DFT results

Compound, Symmetry, Case, Functional, Remark, Work function Φ [eV]
GaMg4Sn, P4/mmm, "(101) facet, 3.8 Å film", HISS, -, 3.77
Fe8Al2Si, C2/m, "(001) surface, 10.6 Å film", DFT-r2SCAN, doubtful, 4.06
Mo4NbSSe9, Cm, "sheet, 1 layer", HSE12s, doubtful, 5.80
Sn2S3, -, "Sb substituting for S (2-fold site) in a sheet, 1 in 18", r2SCAN+D3(BJ), doubtful, 4.95
Ti5Pd, P4/mmm, "(110) surface, 8.2 Å film", HSE12s, -, 3.83
AgAu2Zn4, R-3m, "(0001) facet, 20.7 Å film", GAM, -, 4.02
AuHf2Ta, P4/mmm, "(110) facet, 11.8 Å film", SG4, -, 4.12
CCoZr, P-62m, "(10-10) facet, 10.3 Å film", DFT-PBEsol, -, 3.09
LaNi2SnP, P4/nmm, "(100) surface, 8.5 Å film", DFT (LDA), -, 4.16
Ge2Hf, -, "(100) film, about 8 Å thick", DFT (LDA), -, 4.75
Ti3Ru4Al, -, "(100) film, about 9 Å thick ({110} on the underlying cubic axes), with Ag for the outermost Al", DFT-PBEsol, -, 4.67
AgIn3, P-6m2, "(11-20) facet, 4.8 Å film", DFT-HSE06, -, 4.16